First-principles data

monoclinic HfO2 (space group P2_1/c), Li_i–Sc_Hf pair by PBE0 → pairing energy (positive means attraction) for Sc_Hf× + Li_i• → (Sc_Hf–Li_i)• 0.31 eV, pairing energy (positive means attraction) for Sc_Hf′ + Li_i• → (Sc_Hf–Li_i)× 0.55 eV